Computed values

MnCu$_{3}$ [Pm-3m, #221] by r²SCAN, Reuss's bound at 300 K -> r2SCAN Reuss-averaged bulk modulus at 300 K 126.9 GPa
TbReCo [Cmcm, #63] by r²SCAN, Reuss's bound at 300 K -> r2SCAN Reuss-averaged bulk modulus at 300 K 131.5 GPa